Computed values

1. Ag at the Σ13 (431)[1̄11] symmetric tilt grain boundary in bcc Mo, replacing molybdenum 3.5 Å from the grain-boundary plane, one solute atom for every 1.01 nm²: r2SCAN (remark: this method missed its lab check) ΔE_seg (bulk Mo substitutional reference, negative = exothermic segregation) -0.06 eV